compound; method; energy from the start [eV]
Si: silicon with 1 N and 2 Si added, structure 9c8300; PBEsol; -0.34